Simulation summary

Within r2SCAN+rVV10 on rev-vdW-DF2 geometries, an ordered monolayer of the carboxylic acid C11H5F17O2 (R-COOH → RCOO* + H*, R = 1H,1H,2H,2H-perfluorodecyl, H* on a surface anion) on clean β-Ga$_{2}$O$_{3}$ (010) surface (remark: not checked against measurements; the uncoated surface has a lower, rebuilt form; a small difference, which magnifies errors) is found to have a reaction energy per additional molecule as coverage goes from 1.46 to 2.91 nm⁻² (negative if favourable) of -3.0 eV.

An ordered monolayer of the sulfonic acid C4H10O3S (R-SO3H → RSO3* + H*, R = butyl, H* on a surface anion) on bare tetragonal SrTiO3(001), TiO2-ended was studied in optB88-vdW on rev-vdW-DF2 geometries (remark: not checked against measurements; a small difference, which magnifies errors), where its reaction energy per additional molecule as coverage goes from 2.20 to 3.30 nm⁻² (negative if favourable) equals -3.4 eV and its reaction energy per additional molecule as coverage goes from 3.30 to 4.95 nm⁻² (negative if favourable) equals -1.1 eV.

An ordered monolayer of the thiol C6H6S (R-SH → RS* + ½ H2, R = phenyl) on unmodified rhenium (0001) was studied in BEEF-vdW on rev-vdW-DF2 geometries (remark: not checked against measurements; a small difference, which magnifies errors), where its reaction energy per additional molecule as coverage goes from 4.36 to 5.08 nm⁻² (negative if favourable) equals -1.4 eV.

An ordered monolayer of the silanetriol C6H7F9O3Si (O-H* + R-Si(OH)3 → O-Si(OH)2R* + H2O, R = 1H,1H,2H,2H-perfluorohexyl) on hydroxylated α-Al$_{2}$O$_{3}$(0001) (15.3 bridging OH/nm²) was studied in optB88-vdW on rev-vdW-DF2 geometries (remark: not checked against measurements; the silanes aren't cross-linked; a small difference, which magnifies errors), where its reaction energy per additional molecule as coverage goes from 2.56 to 3.41 nm⁻² (negative if favourable) equals -1.5 eV.

Within r2SCAN+rVV10 on rev-vdW-DF2 geometries, an ordered monolayer of the sulfonic acid C10H5F17O3S (R-SO3H → RSO3* + H*, R = 1H,1H,2H,2H-perfluorodecyl, H* on a surface anion) on hexagonal La$_{2}$O$_{3}$, clean (0001) surface (remark: not checked against measurements; a small difference, which magnifies errors; at one density or more, includes a rearrangement of the surface) is found to have a reaction energy per additional molecule as coverage goes from 2.49 to 2.99 nm⁻² (negative if favourable) of -3.7 eV and a reaction energy per additional molecule as coverage goes from 2.99 to 3.74 nm⁻² (negative if favourable) of -3.9 eV.

An ordered monolayer of the phosphonic acid C11H25O4P (R-PO(OH)2 → RPO3H* + ½ H2, R = 11-hydroxyundecyl) on unmodified platinum (111) was studied in rev-vdW-DF2 (remark: not checked against measurements; a small difference, which magnifies errors; at one density or more, includes a rearrangement of the surface), where its reaction energy per additional molecule as coverage goes from 4.28 to 5.00 nm⁻² (negative if favourable) equals -1.5 eV.

Within optB88-vdW on rev-vdW-DF2 geometries, an ordered monolayer of the amine C4H11N (R-NH2 → RNH2*, R = butyl) on clean tetragonal W$_{2}$N(001) with the β-Mo$_{2}$N structure (remark: not checked against measurements; the uncoated surface has a lower, rebuilt form; a small difference, which magnifies errors) is found to have a reaction energy per additional molecule as coverage goes from 3.64 to 5.46 nm⁻² (negative if favourable) of -1.6 eV.

An ordered monolayer of the phosphonic acid C10H6F17O3P (R-PO(OH)2 → RPO3H* + H*, R = 1H,1H,2H,2H-perfluorodecyl, H* on a surface anion) on clean rutile SnO$_{2}$ (110) surface was studied in rev-vdW-DF2 (remark: not checked against measurements; sensitive to the slab's thickness; a small difference, which magnifies errors; at one density or more, a proton has passed between the heads, so the equation gives their average form; at one density or more, protons moved, so the layer isn't quite the equation's product), where its reaction energy per additional molecule as coverage goes from 2.33 to 3.11 nm⁻² (negative if favourable) equals -2.1 eV.

An ordered monolayer of the phosphonic acid C11H25O4P (R-PO(OH)2 → RPO3H* + ½ H2, R = 11-hydroxyundecyl) on bare NiAl(110) surface was studied in BEEF-vdW on rev-vdW-DF2 geometries (remark: not checked against measurements; a small difference, which magnifies errors), where its reaction energy per additional molecule as coverage goes from 3.46 to 4.33 nm⁻² (negative if favourable) equals -3.3 eV.

Within BEEF-vdW on rev-vdW-DF2 geometries, an ordered monolayer of the amine C4H11N (R-NH2 → RNH2*, R = butyl) on bare MgO(100) surface (remark: not checked against measurements; a small difference, which magnifies errors) is found to have a reaction energy per additional molecule as coverage goes from 3.25 to 3.79 nm⁻² (negative if favourable) of 0.1 eV and a reaction energy per additional molecule as coverage goes from 3.79 to 4.55 nm⁻² (negative if favourable) of -1.2 eV.

An ordered monolayer of the carboxylic acid C7H6O2 (R-COOH → RCOO* + H*, R = phenyl, H* on a surface anion) on bare GaN(10-10) surface was studied in rev-vdW-DF2 (remark: not checked against measurements; a small difference, which magnifies errors), where its reaction energy per additional molecule as coverage goes from 2.43 to 3.04 nm⁻² (negative if favourable) equals -3.9 eV and its reaction energy per additional molecule as coverage goes from 3.04 to 4.06 nm⁻² (negative if favourable) equals -2.5 eV.

Within optB88-vdW on rev-vdW-DF2 geometries, an ordered monolayer of the alcohol C8H18O (R-OH → RO* + ½ H2, R = octyl) on bare TiN(100) surface (remark: not checked against measurements; a small difference, which magnifies errors) is found to have a reaction energy per additional molecule as coverage goes from 3.20 to 3.74 nm⁻² (negative if favourable) of -2.9 eV and a reaction energy per additional molecule as coverage goes from 3.74 to 4.48 nm⁻² (negative if favourable) of -2.2 eV.

Within r2SCAN+rVV10 on rev-vdW-DF2 geometries, an ordered monolayer of the carboxylic acid C9H18O2 (R-COOH → RCOO* + H*, R = octyl, H* on a surface anion) on pristine m-ZrO$_{2}$(001) (remark: not checked against measurements; the surface may rebuild to a lower form; a small difference, which magnifies errors; at one density or more, includes a rearrangement of the surface) is found to have a reaction energy per additional molecule as coverage goes from 2.48 to 3.73 nm⁻² (negative if favourable) of -2.8 eV.

Within r2SCAN+rVV10 on rev-vdW-DF2 geometries, an ordered monolayer of the carboxylic acid C5H10O2 (R-COOH → RCOO* + ½ H2, R = butyl) on bare RuAl(110) (remark: not checked against measurements; r2SCAN+rVV10's magnetism here may be an artefact; a small difference, which magnifies errors) is found to have a reaction energy per additional molecule as coverage goes from 3.19 to 3.99 nm⁻² (negative if favourable) of -1.4 eV and a reaction energy per additional molecule as coverage goes from 3.99 to 5.32 nm⁻² (negative if favourable) of -1.7 eV.

Within BEEF-vdW on rev-vdW-DF2 geometries, an ordered monolayer of the sulfonic acid C10H5F17O3S (R-SO3H → RSO3* + H*, R = 1H,1H,2H,2H-perfluorodecyl, H* on a surface anion) on uncoated wurtzite-phase ZnO (10-10) (remark: not checked against measurements; a small difference, which magnifies errors) is found to have a reaction energy per additional molecule as coverage goes from 1.99 to 2.39 nm⁻² (negative if favourable) of -3.0 eV and a reaction energy per additional molecule as coverage goes from 2.39 to 2.98 nm⁻² (negative if favourable) of -4.4 eV.

Within optB88-vdW on rev-vdW-DF2 geometries, an ordered monolayer of the carboxylic acid C12H22O2 (R-COOH → RCOO* + H*, R = undec-10-enyl, H* on a surface anion) on clean rutile TiO$_{2}$ (110) surface (remark: not checked against measurements; sensitive to the slab's thickness; a small difference, which magnifies errors; at one density or more, protons moved, so the layer isn't quite the equation's product) is found to have a reaction energy per additional molecule as coverage goes from 2.61 to 3.49 nm⁻² (negative if favourable) of -2.7 eV.

Within BEEF-vdW on rev-vdW-DF2 geometries, an ordered monolayer of the amine C10H6F17N (R-NH2 → RNH2*, R = 1H,1H,2H,2H-perfluorodecyl) on unmodified rhodium (111) (remark: not checked against measurements; a small difference, which magnifies errors) is found to have a reaction energy per additional molecule as coverage goes from 2.30 to 2.68 nm⁻² (negative if favourable) of -2.1 eV and a reaction energy per additional molecule as coverage goes from 2.68 to 3.22 nm⁻² (negative if favourable) of -1.0 eV.

An ordered monolayer of the carboxylic acid C7H6O2 (R-COOH → RCOO* + H*, R = phenyl, H* on a surface anion) on bare RuO$_{2}$(110) surface was studied in optB88-vdW on rev-vdW-DF2 geometries (remark: not checked against measurements; r2SCAN+rVV10's magnetism here may be an artefact; a small difference, which magnifies errors; at one density or more, without spin, though the layer may be magnetic), where its reaction energy per additional molecule as coverage goes from 2.55 to 3.40 nm⁻² (negative if favourable) equals -1.9 eV.

An ordered monolayer of the phosphonic acid C8H19O3P (R-PO(OH)2 → RPO3H* + ½ H2, R = octyl) on bare ZrN(100) surface was studied in rev-vdW-DF2 (remark: not checked against measurements; a small difference, which magnifies errors), where its reaction energy per additional molecule as coverage goes from 3.18 to 3.82 nm⁻² (negative if favourable) equals -4.3 eV and its reaction energy per additional molecule as coverage goes from 3.82 to 4.77 nm⁻² (negative if favourable) equals -4.5 eV.

Within BEEF-vdW on rev-vdW-DF2 geometries, an ordered monolayer of the amine C4H11N (R-NH2 → RNH2*, R = butyl) on clean rutile GeO$_{2}$ (110) surface (remark: not checked against measurements; sensitive to the slab's thickness; a small difference, which magnifies errors; at one density or more, not every molecule is bonded to the surface) is found to have a reaction energy per additional molecule as coverage goes from 3.74 to 4.20 nm⁻² (negative if favourable) of -1.5 eV.

An ordered monolayer of the phosphonic acid C10H6F17O3P (R-PO(OH)2 → RPO3H* + ½ H2, R = 1H,1H,2H,2H-perfluorodecyl) on unmodified aluminum (111) was studied in r2SCAN+rVV10 on rev-vdW-DF2 geometries (remark: not checked against measurements; a thicker slab binds a little more weakly; a small difference, which magnifies errors), where its reaction energy per additional molecule as coverage goes from 2.42 to 2.90 nm⁻² (negative if favourable) equals -3.3 eV and its reaction energy per additional molecule as coverage goes from 2.90 to 3.63 nm⁻² (negative if favourable) equals -3.4 eV.

An ordered monolayer of the amine C6H7N (R-NH2 → RNH2*, R = phenyl) on unmodified iridium (111) was studied in optB88-vdW on rev-vdW-DF2 geometries (remark: not checked against measurements; a thicker slab probably binds a little more strongly; a small difference, which magnifies errors; at one density or more, not every molecule is bonded to the surface), where its reaction energy per additional molecule as coverage goes from 3.93 to 4.49 nm⁻² (negative if favourable) equals -0.8 eV and its reaction energy per additional molecule as coverage goes from 4.49 to 5.24 nm⁻² (negative if favourable) equals -0.2 eV.

An ordered monolayer of the amine C18H39N (R-NH2 → RNH2*, R = octadecyl) on bare Ag(111) was studied in BEEF-vdW on rev-vdW-DF2 geometries (remark: not checked against measurements; a small difference, which magnifies errors; at one density or more, not every molecule is bonded to the surface), where its reaction energy per additional molecule as coverage goes from 3.97 to 4.63 nm⁻² (negative if favourable) equals -1.6 eV and its reaction energy per additional molecule as coverage goes from 4.63 to 5.56 nm⁻² (negative if favourable) equals -1.4 eV.

An ordered monolayer of the carboxylic acid C13H26O2 (R-COOH → RCOO* + ½ H2, R = dodecyl) on clean β-Mo$_{2}$N (001) surface was studied in optB88-vdW on rev-vdW-DF2 geometries (remark: not checked against measurements; r2SCAN+rVV10's magnetism here may be an artefact; the uncoated surface has a lower, rebuilt form; a small difference, which magnifies errors), where its reaction energy per additional molecule as coverage goes from 3.69 to 5.54 nm⁻² (negative if favourable) equals -4.1 eV.

Within rev-vdW-DF2, an ordered monolayer of the carboxylic acid C12H24O2 (R-COOH → RCOO* + ½ H2, R = undecyl) on unmodified nickel (111) (remark: not checked against measurements; a small difference, which magnifies errors) is found to have a reaction energy per additional molecule as coverage goes from 3.85 to 4.81 nm⁻² (negative if favourable) of -1.8 eV and a reaction energy per additional molecule as coverage goes from 4.81 to 5.50 nm⁻² (negative if favourable) of -1.2 eV.

Within rev-vdW-DF2, an ordered monolayer of the phosphonic acid C10H6F17O3P (R-PO(OH)2 → RPO3H* + ½ H2, R = 1H,1H,2H,2H-perfluorodecyl) on unmodified titanium (0001) (remark: not checked against measurements; r2SCAN+rVV10's magnetism here may be an artefact; a small difference, which magnifies errors; at one density or more, a packing with broken molecules is lower, so the layer may not last; at one density or more, without spin, though the layer may be magnetic; at one density or more, a packing that reacted further is lower, so the layer may not last) is found to have a reaction energy per additional molecule as coverage goes from 2.69 to 3.37 nm⁻² (negative if favourable) of -4.3 eV.

An ordered monolayer of the carboxylic acid C13H26O2 (R-COOH → RCOO* + ½ H2, R = dodecyl) on bare WC(0001), ending in W was studied in r2SCAN+rVV10 on rev-vdW-DF2 geometries (remark: not checked against measurements; a small difference, which magnifies errors; at one density or more, a carboxylate has bent over, and binds through its carbon too), where its reaction energy per additional molecule as coverage goes from 3.90 to 4.55 nm⁻² (negative if favourable) equals -3.7 eV and its reaction energy per additional molecule as coverage goes from 4.55 to 5.47 nm⁻² (negative if favourable) equals -3.8 eV.

An ordered monolayer of the carboxylic acid C11H5F17O2 (R-COOH → RCOO* + ½ H2, R = 1H,1H,2H,2H-perfluorodecyl) on unmodified niobium (110) was studied in BEEF-vdW on rev-vdW-DF2 geometries (remark: not checked against measurements; a small difference, which magnifies errors; at one density or more, a carboxylate has bent over, and binds through its carbon too), where its reaction energy per additional molecule as coverage goes from 2.61 to 3.26 nm⁻² (negative if favourable) equals -4.8 eV and its reaction energy per additional molecule as coverage goes from 3.26 to 3.72 nm⁻² (negative if favourable) equals -2.6 eV.

Within optB88-vdW on rev-vdW-DF2 geometries, an ordered monolayer of the thiol C6H5F9S (R-SH → RS* + ½ H2, R = 1H,1H,2H,2H-perfluorohexyl) on bare Co(0001) (remark: not checked against measurements; a small difference, which magnifies errors) is found to have a reaction energy per additional molecule as coverage goes from 2.72 to 3.17 nm⁻² (negative if favourable) of -2.7 eV and a reaction energy per additional molecule as coverage goes from 3.17 to 3.81 nm⁻² (negative if favourable) of -2.7 eV.

An ordered monolayer of the carboxylic acid C12H25NO2 (R-COOH → RCOO* + ½ H2, R = 11-aminoundecyl) on unmodified tungsten (110) was studied in optB88-vdW on rev-vdW-DF2 geometries (remark: not checked against measurements; a small difference, which magnifies errors; at one density or more, a carboxylate has bent over, and binds through its carbon too), where its reaction energy per additional molecule as coverage goes from 3.54 to 4.04 nm⁻² (negative if favourable) equals -3.0 eV and its reaction energy per additional molecule as coverage goes from 4.04 to 4.72 nm⁻² (negative if favourable) equals -3.9 eV.

An ordered monolayer of the carboxylic acid C9H18O2 (R-COOH → RCOO* + ½ H2, R = octyl) on unmodified palladium (111) was studied in rev-vdW-DF2 (remark: not checked against measurements; r2SCAN+rVV10's magnetism here may be an artefact; a small difference, which magnifies errors), where its reaction energy per additional molecule as coverage goes from 3.81 to 4.36 nm⁻² (negative if favourable) equals -0.6 eV and its reaction energy per additional molecule as coverage goes from 4.36 to 5.09 nm⁻² (negative if favourable) equals -0.6 eV.

Within BEEF-vdW on rev-vdW-DF2 geometries, an ordered monolayer of the carboxylic acid C13H26O2 (R-COOH → RCOO* + ½ H2, R = dodecyl) on unmodified tantalum (110) (remark: not checked against measurements; a small difference, which magnifies errors; at one density or more, a carboxylate has bent over, and binds through its carbon too) is found to have a reaction energy per additional molecule as coverage goes from 3.72 to 4.35 nm⁻² (negative if favourable) of -2.9 eV and a reaction energy per additional molecule as coverage goes from 4.35 to 5.21 nm⁻² (negative if favourable) of -2.7 eV.